Simulation summary

According to r²SCAN-L, AgCu3P4Se4 (space group Pm, No. 6) (remark: doubtful: it includes the strain energy of another functional's geometry) has a formation enthalpy of -0.12 eV/atom.
At the r²SCAN+SOC level, Pt2LuSi2 (space group P4/nmm, No. 129) shows a density of electronic states g(E) within roughly 0.4 eV on either side of the Fermi level of 0.424 states/eV per atom.
At the DFT-r2SCAN level, the (010) surface of IrAsTe (space group Pca21, No. 29) (6.2 Å slab) shows a surface formation energy of 0.83 J m⁻².
According to DFT-PBEsol, a cadmium-for-magnesium substitution (Cd_Mg) (8-fold site) in CuAu5Mg4 (space group P4/mmm, No. 123) (site fraction 1/16) has a density of electronic states g(E) within roughly 0.4 eV on either side of the Fermi level of 0.271 states/eV per atom.
According to DFT-HSE06, the (110) surface of VMo (space group Pm-3m) (10.7 Å film) has a calculated energy band gap of 0.00 eV.
According to DFT-r2SCAN, Cd6NiMn (space group P4/mmm, No. 123) has a density of electronic states g(E) within roughly 0.4 eV on either side of the Fermi level of 0.373 states/eV per atom, a spin polarization near the Fermi level of -14.82 % and a max. atomic spin moment ms of 3.928 μB.
According to MACE-MPA-0 (machine-learned potential), SnSi2N4 (space group P21/m, No. 11) has a compression modulus of 169 GPa.
According to DFT-HSE06, the (10-11) surface of Pt (platinum) (space group P63/mmc, No. 194) (8.6 Å slab) (remark: doubtful: it includes the strain energy of another functional's geometry) has a surface formation energy of 1.56 J m⁻². Experimentally, Pt (phase not stated) has a mean surface energy of 2.28 J/m² (at melting point).
At the PET-OMat-S (machine-learned potential) level, Hf2Cu2In2Se5S (space group Pm, No. 6) shows a transverse sound velocity vt of the polycrystalline aggregate of 1.715 km/s and a Debye temperature (elastic) of 196.0 K.
At the DFT-HSE06 level, a scandium-for-zirconium substitution (Sc_Zr) in ordered Hf0.5Zr0.5Al2 (space group F-43m, No. 216) (site fraction 1/4) shows an energy of substitution of 0.30 eV.
At the DFT-PBEsol level, NiCo2Ta (space group I-4m2, No. 119) shows a wavenumber of the lowest-lying optical phonon at the Brillouin zone centre (negative if imaginary) of 183.0 cm-1.
According to DFT-r2SCAN, a (100) film of KMnF3 (about 9 Å thick, with Br for the outermost F) has an ionization energy of 6.04 eV.
According to optB86b-vdW, Ru substituting for Si in Hf5Si3 (space group P63/mcm) (1 in 12) (remark: doubtful: it includes the strain energy of another functional's geometry) has an energy of substitution of 1.57 eV.
At the vdW-DF3-opt2 level, C14N2H6SeS (space group P1, No. 1) shows an electron effective mass m* of 0.46 m0.
At the DFT-r2SCAN level, Ga9Cu2Ca3 (space group C2/m, No. 12) shows an a of 13.19 Å, a lattice constant b of 9.538 Å and a lattice parameter c of 4.261 Å.
At the DFT (LDA) level, a nanosheet of Sn4MoS10 (space group C2/m, No. 12) (1L) shows a net spin moment of 0.06 Bohr magnetons per atom.